Calculated properties

1. Hf2Zr2CN3 (R3m), (11-20) surface, 6.4 Å film: GGA-PBEsol work function φ 3.28 eV
2. wurtzite CdS (P6_3mc, no. 186): HSE06@PBE calculated minimum direct energy gap 1.996 eV [experimental value: band gap 2.5 eV (298 K)]
3. In2AlP3(010) surface (Cc, no. 9), 12.2 Å thin film: HSE06@PBE calculated minimum direct energy gap 2.268 eV
4. WMoSe2Te2 (P3m1, no. 156), Te_Se^× defect (next to 3 Mo), 24-site supercell, all Δμ = 0 relative to the elemental phases: rev-vdW-DF2 (remark: doubtful: it includes the strain energy of another functional's geometry) E_form 0.89 eV